Computed values

crystal  case  method  remark  result
unmodified gold (111)  ordered monolayer of the phosphonic acid C11H23O3P (R-PO(OH)2 → RPO3H* + ½ H2, R = undec-10-enyl), packing density 4.58 molecules/nm², 1 per supercell  optB88-vdW on rev-vdW-DF2 geometries  not checked against measurements; without the herringbone reconstruction  reaction energy per molecule (from the uncoated surface and the gas, negative if favourable) -1.74 eV
pristine NiAl(110)  ordered monolayer of the phosphonic acid C6H2F5O3P (R-PO(OH)2 → RPO3H* + ½ H2, R = pentafluorophenyl), packing density 4.33 molecules/nm², 2 per supercell  r2SCAN+rVV10 on rev-vdW-DF2 geometries  not checked against measurements  reaction energy per molecule (from the uncoated surface and the gas, negative if favourable) -2.60 eV; work function of the uncoated surface 4.86 eV
pristine ZrN(100)  ordered monolayer of the phosphonic acid C18H39O3P (R-PO(OH)2 → RPO3H* + ½ H2, R = octadecyl), packing density 4.77 molecules/nm², 1 per supercell  rev-vdW-DF2  not checked against measurements  reaction energy per molecule (from the uncoated surface and the gas, negative if favourable) -5.26 eV; reaction energy per area (from the uncoated surface and the gas, negative if favourable) -25.1 eV/nm²; work function of the uncoated surface 2.73 eV
pristine RuAl(110)  ordered monolayer of the thiol C11H22S (R-SH → RS* + ½ H2, R = undec-10-enyl), packing density 5.32 molecules/nm², 2 per supercell  rev-vdW-DF2  not checked against measurements; r2SCAN+rVV10's magnetism here may be an artefact  reaction energy per molecule (from the uncoated surface and the gas, negative if favourable) -2.80 eV; reaction energy per area (from the uncoated surface and the gas, negative if favourable) -14.9 eV/nm²; work function of the uncoated surface 4.94 eV
uncovered (110) surface of TiO$_2$ with the rutile structure  ordered monolayer of the carboxylic acid C13H26O2 (R-COOH → RCOO* + H*, R = dodecyl, H* on a surface anion), packing density 3.49 molecules/nm², 2 per supercell  BEEF-vdW on rev-vdW-DF2 geometries  not checked against measurements; sensitive to the slab's thickness  reaction energy per molecule (from the uncoated surface and the gas, negative if favourable) -2.02 eV
bare Ag(111)  ordered monolayer of the phosphonic acid C11H25O4P (R-PO(OH)2 → RPO3H* + ½ H2, R = 11-hydroxyundecyl), 4.63 molecules per nm², 1 per cell  r2SCAN+rVV10 on rev-vdW-DF2 geometries  not checked against measurements  reaction energy per molecule (from the uncoated surface and the gas, negative if favourable) -2.33 eV; work function of the uncoated surface 4.53 eV
unmodified nickel (111)  ordered monolayer of the phosphonic acid C18H39O3P (R-PO(OH)2 → RPO3H* + ½ H2, R = octadecyl), packing density 4.81 molecules/nm², 1 per supercell  r2SCAN+rVV10 on rev-vdW-DF2 geometries  not checked against measurements  reaction energy per molecule (from the uncoated surface and the gas, negative if favourable) -3.26 eV; work function of the uncoated surface 5.01 eV
unmodified tantalum (110)  ordered monolayer of the carboxylic acid C13H10O2 (R-COOH → RCOO* + ½ H2, R = biphenyl-4-yl), packing density 5.21 molecules/nm², 2 per supercell  rev-vdW-DF2  not checked against measurements; a carboxylate has bent over, and binds through its carbon too  reaction energy per molecule (from the uncoated surface and the gas, negative if favourable) -3.38 eV; reaction energy per area (from the uncoated surface and the gas, negative if favourable) -17.6 eV/nm²
unmodified rhodium (111)  ordered monolayer of the phosphonic acid C6H7O3P (R-PO(OH)2 → RPO3* + H2, R = phenyl), packing density 3.22 molecules/nm², 1 per supercell  r2SCAN+rVV10 on rev-vdW-DF2 geometries  not checked against measurements  reaction energy per molecule (from the uncoated surface and the gas, negative if favourable) -1.37 eV; work function of the uncoated surface 5.25 eV
bare wurtzite ZnO(10$\bar{1}$0)  ordered monolayer of the carboxylic acid C12H25NO2 (R-COOH → RCOO* + H*, R = 11-aminoundecyl, H* on a surface anion), packing density 2.98 molecules/nm², 1 per supercell  BEEF-vdW on rev-vdW-DF2 geometries  not checked against measurements  reaction energy per molecule (from the uncoated surface and the gas, negative if favourable) -2.90 eV
pristine AlN(10$\bar{1}$0)  ordered monolayer of the alcohol C8H18O (R-OH → RO* + H*, R = octyl, H* on a surface anion), packing density 3.24 molecules/nm², 1 per supercell  BEEF-vdW on rev-vdW-DF2 geometries  not checked against measurements  reaction energy per molecule (from the uncoated surface and the gas, negative if favourable) -3.48 eV
bare rutile GeO2(110)  ordered monolayer of the alcohol C18H38O (R-OH → RO* + H*, R = octadecyl, H* on a surface anion), 3.74 molecules per nm², 2 per cell  BEEF-vdW on rev-vdW-DF2 geometries  not checked against measurements; sensitive to the slab's thickness; protons moved, so the layer isn't quite the equation's product  reaction energy per molecule (from the uncoated surface and the gas, negative if favourable) -2.31 eV
pristine GaN(10$\bar{1}$0)  ordered monolayer of the phosphonic acid C18H39O3P (R-PO(OH)2 → RPO3H* + H*, R = octadecyl, H* on a surface anion), packing density 4.06 molecules/nm², 2 per supercell  BEEF-vdW on rev-vdW-DF2 geometries  not checked against measurements; protons moved, so the layer isn't quite the equation's product  reaction energy per molecule (from the uncoated surface and the gas, negative if favourable) -4.94 eV
pristine MgO(100)  ordered monolayer of the thiol C6H6S (R-SH → RS* + H*, R = phenyl, H* on a surface anion), packing density 4.55 molecules/nm², 2 per supercell  BEEF-vdW on rev-vdW-DF2 geometries  not checked against measurements; protons moved, so the layer isn't quite the equation's product  reaction energy per molecule (from the uncoated surface and the gas, negative if favourable) -0.50 eV
bare Cu(110)  ordered monolayer of the thiol C6H6S (R-SH → RS* + ½ H2, R = phenyl), 3.72 molecules per nm², 1 per cell  r2SCAN+rVV10 on rev-vdW-DF2 geometries  not checked against measurements; without the metal adatoms that real thiolates bind; a thicker slab binds a little more weakly  reaction energy per molecule (from the uncoated surface and the gas, negative if favourable) -2.16 eV
unmodified HfO$_2$(001) in the monoclinic phase  ordered monolayer of the sulfonic acid C10H5F17O3S (R-SO3H → RSO3* + H*, R = 1H,1H,2H,2H-perfluorodecyl, H* on a surface anion), packing density 3.79 molecules/nm², 1 per supercell  r2SCAN+rVV10 on rev-vdW-DF2 geometries  not checked against measurements; the surface may rebuild to a lower form  reaction energy per molecule (from the uncoated surface and the gas, negative if favourable) -4.10 eV
pristine TiN(100)  ordered monolayer of the thiol C6HF5S (R-SH → RS* + ½ H2, R = pentafluorophenyl), packing density 2.8 molecules/nm², 1 per supercell  r2SCAN+rVV10 on rev-vdW-DF2 geometries  not checked against measurements  reaction energy per molecule (from the uncoated surface and the gas, negative if favourable) -1.99 eV; work function of the uncoated surface 2.80 eV
Si(111), with one OH on each top Si atom  ordered monolayer of the aminosilane C16H37NSi (O-H* + R-SiMe2(NMe2) → O-SiMe2R* + HNMe2, R = dodecyl), packing density 2.23 molecules/nm², 2 per supercell  BEEF-vdW on rev-vdW-DF2 geometries  not checked against measurements  reaction energy per molecule (from the uncoated surface and the gas, negative if favourable) -1.36 eV
bare rutile SnO2(110)  ordered monolayer of the thiol C11H22S (R-SH → RS* + H*, R = undec-10-enyl, H* on a surface anion), 4.66 molecules per nm², 2 per cell  rev-vdW-DF2  not checked against measurements; sensitive to the slab's thickness  reaction energy per molecule (from the uncoated surface and the gas, negative if favourable) -2.04 eV; reaction energy per area (from the uncoated surface and the gas, negative if favourable) -9.5 eV/nm²
bare Ir(111)  ordered monolayer of the phosphonic acid C11H23O3P (R-PO(OH)2 → RPO3H* + ½ H2, R = undec-10-enyl), 5.24 molecules per nm², 1 per cell  rev-vdW-DF2  not checked against measurements; a thicker slab probably binds a little more strongly  reaction energy per molecule (from the uncoated surface and the gas, negative if favourable) -2.02 eV; reaction energy per area (from the uncoated surface and the gas, negative if favourable) -10.6 eV/nm²
bare tetragonal SrTiO3(001), TiO2-ended  ordered monolayer of the phosphonic acid C12H27O3P (R-PO(OH)2 → RPO3H* + H*, R = dodecyl, H* on a surface anion), 3.3 molecules per nm², 1 per cell  rev-vdW-DF2  not checked against measurements  reaction energy per molecule (from the uncoated surface and the gas, negative if favourable) -4.04 eV; reaction energy per area (from the uncoated surface and the gas, negative if favourable) -13.4 eV/nm²
unmodified platinum (111)  ordered monolayer of the alcohol C18H38O (R-OH → RO* + ½ H2, R = octadecyl), packing density 3.75 molecules/nm², 1 per supercell  optB88-vdW on rev-vdW-DF2 geometries  not checked against measurements  reaction energy per molecule (from the uncoated surface and the gas, negative if favourable) -1.79 eV
unmodified aluminum (111)  ordered monolayer of the carboxylic acid C3H6O2 (R-COOH → RCOO* + ½ H2, R = ethyl), packing density 4.15 molecules/nm², 2 per supercell  rev-vdW-DF2  not checked against measurements; a thicker slab binds a little more weakly  reaction energy per molecule (from the uncoated surface and the gas, negative if favourable) -1.92 eV; reaction energy per area (from the uncoated surface and the gas, negative if favourable) -8.0 eV/nm²
uncovered (0001) surface of the hexagonal phase of La$_2$O$_3$  ordered monolayer of the thiol C6H6S (R-SH → RS* + H*, R = phenyl, H* on a surface anion), packing density 2.99 molecules/nm², 2 per supercell  r2SCAN+rVV10 on rev-vdW-DF2 geometries  not checked against measurements; includes a rearrangement of the surface  reaction energy per molecule (from the uncoated surface and the gas, negative if favourable) -1.81 eV